DFT results

According to DFT-r2SCAN, LaNiSb2 (P4/nmm) has a K0 of 73 GPa.